Calculated properties

According to PBE+D3(BJ), ordered AlSe₀.₇₅S₀.₂₅ (space group P3m1) (+0.8% isotropic strain within the (0001) plane) has a computed VBM–CBM gap of 1.08 eV.
At the DFT (PBEsol) level, ordered ZnSe₀.₅Te₀.₅ (space group P3m1) shows a harmonic average of the effective mass of holes over crystal directions of 0.203 mₑ, a Voigt–Reuss–Hill shear modulus of 25.13 GPa, a Young's modulus (Voigt–Reuss–Hill average) of 65.60 GPa, a relative energy E_rel (reference: P-4m2 structure) of 9.56 meV/atom and an isotropic Poisson ratio (VRH) of 0.305.
According to TPSS, TiMo₄N₅ (space group R-3m) has a computed VBM–CBM gap of 0.00 eV.
At the DFT (PBEsol) level, MoZrTiSi₆ (space group P2) shows a formation energy per atom of -0.62 eV atom⁻¹.